Calculated properties

| Formula | Functional | 298 K reaction enthalpy [kJ mol⁻¹] |
|---|---|---|
| gas-phase conversion of AlH(CH3)2 to AlH(CH3)Cl via protonolysis by HCl with release of CH4 | PBE0-D3(BJ)//ωB97X-D3(BJ) | -168.5 |